| formula | space group | method | remark | SHC for spin along the spin-current direction (r2SCAN) [ħ/e S/cm] | intrinsic spin Hall conductivity calculated with r²SCAN [ħ/e S/cm] |
|---|---|---|---|---|---|
| Hf₆CN₅ | C2/m | r2SCAN, intrinsic part, bands filled at 300 K | - | 77 | -122 |
| Zr₂NiAl₃ | R3̄m | r2SCAN, intrinsic part, bands filled at 300 K | without its moments | 112 | 15 |
| Y₃Pd₃Ga₈ | Immm | r2SCAN, intrinsic part, bands filled at 300 K | - | 64 | -17 |
| YTeS | Cmcm | r2SCAN, intrinsic part, bands filled at 300 K | - | 20 | 9 |